RPBE on rescaled r2SCAN geometries predicts that a freestanding (111) thin film (t = 0.76 nm) of CoSi (P2₁3) (F-covered top face (3 atoms per nm², ordered), Co termination cut 0.71 Å above the next Si layer, opposite face unlike it, 12 atomic planes, current along [10-1] at 300 K) (remark: not checked against measurements; functionals differ widely on its moments) has a ballistic conductance per width (Fermi level shifted by -0.2 eV) of 1.65 G₀/nm, a ballistic conductance per width (Fermi level shifted by -0.1 eV) of 1.77 G₀/nm, a ballistic conductance per width (Fermi level shifted by +0.1 eV) of 3.38 G₀/nm and a ballistic conductance per width (Fermi level shifted by +0.2 eV) of 2.50 G₀/nm.
RPBE//r2SCAN+rVV10 predicts that a neutral S atom on Si's site in 2×1-reconstructed, hydrogen-passivated silicon (001) surface under −3.0% epitaxial strain (periodic cell with a 2.22 nm² cross section) (remark: r2SCAN+rVV10 missed its lab check; a carrier lies partly on the slab's underside; includes a rearrangement of the surface; other bonds change too; the dopant has lost some of that site's bonds) has a segregation energy from the ninth atomic layer to the third atomic layer (between the dimer rows) (negative if favourable) of -0.23 eV.
r2SCAN ΔSCF on r2SCAN+rVV10 geometries gives a surface O atom (bonded to In, and to Ti of the adsorbate; 0.6 Å above the adsorbate-free surface's top heavy atom) beside the adsorbed product of the step O-H* + Ti(OiPr)4 → O-Ti(OiPr)3* + iPrOH on hydroxylated bixbyite In2O3(111), with 3.4 bridging OH per nm² (coverage 0.56 per nm²) (remark: its lab check passed, but had no case like this; the product may have lower forms) a core-level O 1s binding energy (from the vacuum level of the adsorbate-free surface, calibrated to one measured line) of 534.46 eV, a core-level O 1s binding-energy shift (relative to the substrate's own line) of 0.59 eV, an initial-state part of the O 1s shift (relative to the substrate's own line) of 0.31 eV and a final-state (screening) part of the O 1s shift (relative to the substrate's own line) of 0.28 eV.
RPBE-D3//r2SCAN+rVV10 predicts that C₂H₄ adsorbed on bare wurtzite-phase ZnO(10-10) (molecular adsorption, coverage 0.75 nm⁻²) has an adsorption energy (negative if bound) of -0.79 eV.